Sn₃Se₄ (0001) surface (R3̄m, no. 166) by r²SCAN+rVV10 => work function 5.30 eV
Bi₃Po₂Te₂ (0001) surface (R3̄m, no. 166) by r²SCAN+D4 => work function 4.05 eV
BaOs2Si2 (Fddd), (101) surface by DFT-r2SCAN => work function 3.83 eV
KCaCu2Sb2 (P-3m1), (11-22) surface by r²SCAN+rVV10 => work function 3.85 eV